DFT results

Compound & Space group & Case & Theory & Remark & Result \\
\hline
AlPt2Li(110) slab & Fm-3m & - & r²SCAN & on (110), C next to Pt, O to Al, Li and Pt & Ea(CO2* dissociation, r2SCAN) 0.67 eV; DFT-r2SCAN transition-state energy for bond cleavage in CO2 -0.11 eV; CO2 dissociated-state energy with the fragments next to each other (r2SCAN meta-GGA) -0.96 eV \\
Li6Rh4Pt8Ge3Si3 & P-3m1 & (0001) surface & r²SCAN & on the Li side of (0001), next to Li and Rh & Ea(CO2* dissociation, r2SCAN) 1.25 eV; DFT-r2SCAN transition-state energy for bond cleavage in CO2 -0.84 eV \\